* R-Nb2O5 in C2/m, +2.4% uniaxial strain along [001]: HSE unit cell dimension a 12.75 angstrom, cell length b 3.806 angstrom, cell parameter along the c axis 4.062 angstrom, ρ 4.477 g/cm^3, average nearest-neighbor distance ⟨dNN⟩ 1.837 angstrom, distance from niobium to the closest atom in its first coordination shell 1.749 angstrom; vs experiment: unstrained Nb2O5 (phase not stated): density 4.5 g/cm³
* YbH4N2 in I4_1/amd: HSE unit cell dimension a 5.049 angstrom, cell parameter along the c axis 10.46 angstrom, ρ 5.113 g/cm^3, average nearest-neighbor distance ⟨dNN⟩ 1.222 angstrom; vs experiment: a = 5.193, c = 10.419 Å (tetragonal)